Calculated properties

ωB97X-D3(BJ) gives gaseous Mo(NtBu)2(OH)2⁺ (doublet, cation of: bis(tert-butylimido)dihydroxomolybdenum) a charge on the Mo atom from Hirshfeld population analysis (HPA) of 0.95 e, a Hirshfeld charge on each tert-butylimido ligand of 0.13 e, a Hirshfeld partial charge of each hydroxide ligand of -0.11 e, a Hirshfeld spin population ρ_spin(Mo) of -0.22, a lowest Hirshfeld spin population on one tert-butylimido ligand of 0.57 and a highest Hirshfeld spin population on one tert-butylimido ligand of 0.67.

ωB97X-D3(BJ) predicts that gaseous MoCl(NH2)⁻ (sextet, anion of: amidochloromolybdenum) (remark: a ground state's spin is unsure) has a charge on the Mo atom from Hirshfeld population analysis (HPA) of -0.01 e, a charge on the Cl atom from Hirshfeld population analysis (HPA) of -0.55 e, a Hirshfeld partial charge on the amido ligand of -0.44 e, a Hirshfeld spin population ρ_spin(Mo) of 4.68, a Hirshfeld spin population ρ_spin(Cl) of 0.15 and a Hirshfeld spin on NH2 of 0.17.

ωB97X-D3(BJ) predicts that gaseous MoBr2(CO)⁻ (quartet, anion of: dibromo(carbonyl)molybdenum) has a charge on the Mo atom from Hirshfeld population analysis (HPA) of 0.18 e, a per-atom Br Hirshfeld charge of -0.41 e, a Hirshfeld fragment charge of CO of -0.35 e, a Hirshfeld spin population ρ_spin(Mo) of 2.58, a Hirshfeld atomic spin population of each Br of 0.13 and a spin population (Hirshfeld) of coordinated CO of 0.16.

ωB97X-D3(BJ) gives gaseous MoCl6 (name: molybdenum hexachloride) a charge on the Mo atom from Hirshfeld population analysis (HPA) of 0.73 e and a per-atom Cl Hirshfeld charge of -0.12 e.

ωB97X-D3(BJ) predicts that gaseous MoCl(CO)⁺ (quintet, cation of: carbonylchloromolybdenum) has a charge on the Mo atom from Hirshfeld population analysis (HPA) of 0.86 e, a charge on the Cl atom from Hirshfeld population analysis (HPA) of -0.09 e, a Hirshfeld fragment charge of CO of 0.23 e, a Hirshfeld spin population ρ_spin(Mo) of 3.58, a Hirshfeld spin population ρ_spin(Cl) of 0.22 and a spin population (Hirshfeld) of coordinated CO of 0.21.

ωB97X-D3(BJ) gives gaseous Mo(C4H6)(CO)⁺ (doublet, cation of: (butadiene)(carbonyl)molybdenum) (remark: a ground state's spin is unsure) a charge on the Mo atom from Hirshfeld population analysis (HPA) of 0.77 e, a Hirshfeld charge on the butadiene ligand of 0.19 e, a Hirshfeld fragment charge of CO of 0.04 e, a Hirshfeld spin population ρ_spin(Mo) of 0.92, a Hirshfeld spin population on the butadiene ligand of 0.05 and a spin population (Hirshfeld) of coordinated CO of 0.03.

ωB97X-D3(BJ) predicts that gaseous MoBr2(CO)3⁺ (doublet, cation of: dibromotricarbonylmolybdenum) has a charge on the Mo atom from Hirshfeld population analysis (HPA) of 0.51 e, a per-atom Br Hirshfeld charge of 0.02 e, a minimum Hirshfeld fragment charge of one carbonyl ligand of 0.14 e, a highest net charge on an individual carbonyl ligand from Hirshfeld population analysis of 0.18 e, a Hirshfeld spin population ρ_spin(Mo) of 0.71 and a Hirshfeld atomic spin population of each Br of 0.11.

ωB97X-D3(BJ) predicts that gaseous MoO2FCl (name: chlorofluorodioxomolybdenum) has a charge on the Mo atom from Hirshfeld population analysis (HPA) of 0.99 e, a per-atom O Hirshfeld charge of -0.30 e, a charge on the F atom from Hirshfeld population analysis (HPA) of -0.23 e and a charge on the Cl atom from Hirshfeld population analysis (HPA) of -0.15 e.

ωB97X-D3(BJ) gives gaseous MoO2(NH2)2⁺ (doublet, cation of: diamidodioxomolybdenum) a charge on the Mo atom from Hirshfeld population analysis (HPA) of 1.04 e, a per-atom O Hirshfeld charge of -0.27 e, a lowest Hirshfeld charge on a single amido ligand of 0.10 e, a highest sum of Hirshfeld atomic charges within one amido ligand of 0.40 e, a Hirshfeld spin population ρ_spin(Mo) of -0.06 and a Hirshfeld atomic spin population of each O of 0.01.

ωB97X-D3(BJ) gives gaseous Mo(CO)5(PF3)⁺ (doublet, cation of: pentacarbonyl(trifluorophosphine)molybdenum) a charge on the Mo atom from Hirshfeld population analysis (HPA) of 0.27 e, a net Hirshfeld charge of each carbonyl (CO) ligand of 0.11 e, a q_Hirshfeld(PF3) of 0.19 e, a Hirshfeld spin population ρ_spin(Mo) of 0.69, a spin population per CO ligand (Hirshfeld) of 0.06 and a Hirshfeld spin population on the trifluorophosphine ligand of 0.04.

ωB97X-D3(BJ) predicts that gaseous MoCl4(PMe3)⁻ (quartet, anion of: tetrachloro(trimethylphosphine)molybdenum) has a charge on the Mo atom from Hirshfeld population analysis (HPA) of 0.38 e, a least positive Hirshfeld partial charge among the chlorine atoms of -0.39 e, a most positive stockholder (Hirshfeld) charge of any Cl atom of -0.38 e, a Hirshfeld charge on the trimethylphosphine ligand of 0.17 e, a Hirshfeld spin population ρ_spin(Mo) of 2.42 and a Hirshfeld atomic spin population of each Cl of 0.12.

ωB97X-D3(BJ) gives gaseous MoS2⁻ (quartet, anion of: molybdenum disulfide) a charge on the Mo atom from Hirshfeld population analysis (HPA) of 0.14 e, a per-atom S Hirshfeld charge of -0.57 e, a Hirshfeld spin population ρ_spin(Mo) of 3.01 and a Hirshfeld atomic spin population of each S of 0.00.

ωB97X-D3(BJ) predicts that gaseous MoCp2⁻ (doublet, anion of: bis(cyclopentadienyl)molybdenum) has a charge on the Mo atom from Hirshfeld population analysis (HPA) of 0.29 e, a Hirshfeld charge of each Cp ring of -0.65 e, a Hirshfeld spin population ρ_spin(Mo) of 0.84 and a Hirshfeld spin population on each cyclopentadienyl ligand of 0.08.

ωB97X-D3(BJ) gives gaseous MoH2F4⁻ (doublet, anion of: tetrafluorodihydridomolybdenum) a charge on the Mo atom from Hirshfeld population analysis (HPA) of 0.64 e, a per-atom H Hirshfeld charge of -0.11 e, a least positive Hirshfeld partial charge among the fluorine atoms of -0.36 e, a most positive stockholder (Hirshfeld) charge of any F atom of -0.35 e, a Hirshfeld spin population ρ_spin(Mo) of 0.85 and a Hirshfeld atomic spin population of each H of 0.00.

ωB97X-D3(BJ) predicts that gaseous MoCpBr2⁺ (triplet, cation of: dibromo(cyclopentadienyl)molybdenum) has a charge on the Mo atom from Hirshfeld population analysis (HPA) of 0.64 e, a net Hirshfeld charge on the C₅H₅ ligand of 0.43 e, a per-atom Br Hirshfeld charge of -0.03 e, a Hirshfeld spin population ρ_spin(Mo) of 1.70, a total Hirshfeld spin population of the C5H5 fragment of 0.09 and a Hirshfeld atomic spin population of each Br of 0.10.

ωB97X-D3(BJ) gives gaseous Mo(C4H6)(CO)4⁺ (doublet, cation of: (butadiene)tetracarbonylmolybdenum) a charge on the Mo atom from Hirshfeld population analysis (HPA) of 0.39 e, a Hirshfeld charge on the butadiene ligand of 0.23 e, a minimum Hirshfeld fragment charge of one carbonyl ligand of 0.08 e, a highest net charge on an individual carbonyl ligand from Hirshfeld population analysis of 0.12 e, a Hirshfeld spin population ρ_spin(Mo) of 0.72 and a Hirshfeld spin population on the butadiene ligand of 0.02.